Simulation summary

Within rVV10, C<sub>4</sub>Se<sub>6</sub> [P2<sub>1</sub>/c] (remark: doubtful) is found to have a m<sub>e</sub>* of 1.37 mₑ.
Within r2SCAN+rVV10, ordered Bi2S0.5Se0.5Te2 [Cm] is found to have a m<sub>e</sub>* of 0.17 mₑ.
Sc<sub>2</sub>MgO<sub>4</sub> [Cmce] was studied in DFT (PBEsol), where its m<sub>e</sub>* equals 1.11 mₑ.
Within DFT (PBEsol), Zn<sub>5</sub>BeS<sub>4</sub>Te<sub>2</sub> [R3] is found to have a m<sub>e</sub>* of 0.20 mₑ.
Li<sub>5</sub>PO [P4/mmm] was studied in DFT-LDA, where its m<sub>e</sub>* equals 0.49 mₑ.
Sr3GeO5 [P-43m] was studied in rSCAN, where its m<sub>e</sub>* equals 0.40 mₑ.
ScAl3S4F4 [P3m1] (on the lattice of Al3GaS4F4) was studied in r2SCAN+D3(BJ), where its m<sub>e</sub>* equals 0.99 mₑ.
Mg3SnSi2O8 [C2/m] was studied in DFT (PBEsol), where its m<sub>e</sub>* equals 2.35 mₑ.
Within SG4, MgCdZn5O7 [R3m] is found to have a m<sub>e</sub>* of 0.13 mₑ.
Experimentally, TaKO3 (Pm-3m) has an electron mass of 0.8 m_e (perovskite, density-of-states, Seebeck coefficient). Within DFT (r2SCAN), TaKO<sub>3</sub> [Pm-3m] is found to have a m<sub>e</sub>* of 0.42 mₑ.
Pb<sub>3</sub>O<sub>4</sub> [P4<sub>2</sub>/mbc] (+2% equibiaxial strain in (100), other strain components zero) was studied in DFT (PBEsol), where its m<sub>e</sub>* equals 0.39 mₑ.
Within DFT (r2SCAN), 2H-TaLiS<sub>2</sub> is found to have a m<sub>e</sub>* of 0.50 mₑ.